DFT results

tetragonal HfNiZr2 in P4/mmm, No. 123 by HISS -> theoretical energy band gap 0.00 eV
tetragonal Cd4PbSeTe4 in I4/mmm, No. 139, on the lattice of PbSn4SeTe4 by LDA -> theoretical energy band gap 0.00 eV